DFT results

zinc-blende magnesium selenide / r²SCAN+rVV10 / e_33,max: 0.28 C/m² / maximum longitudinal piezoelectric strain coefficient: 5.5 pC/N / g_33,max: 90.3 mV m/N / largest shear piezoelectric strain constant: 9.5 pC/N / hydrostatic piezoelectric coefficient d_h: 0.0 pC/N / largest squared coupling factor of the longitudinal thickness mode: 1.6 %